First-principles data

Ga2AlP2As (space group Pmm2), In substituting for Al (next to 2 As and 2 P), 1 in 4 by evGW0@PBEsol -> calculated maximum gap around the Fermi energy 1.741 eV, calculated energy gap between occupied and unoccupied states 1.741 eV
PtNiCo8Ir4 (space group C2, No. 5) by PET-OMat-S (machine-learned potential) -> aggregate shear-wave velocity V_S 2.828 km s⁻¹, Debye temperature Θ_D from the average sound velocity 402.8 K